Calculated properties

* Ti2NbVO8F2 (Cm): PET-OMAD-S (machine-learned potential) wavenumber of the lowest-lying optical phonon at the Brillouin zone centre (negative if imaginary) -35.31 cm-1
* Cu$_{5}$Ni$_{4}$ (I4/mmm), on the lattice of Mo5Ni4: DFT-PBEsol electronic density of states near the Fermi level (within about 0.2 eV) 1.311 states/eV per atom, near-E$_{F}$ spin polarization -48.97 %, max. atomic spin moment m$_{s}$ 0.250 μB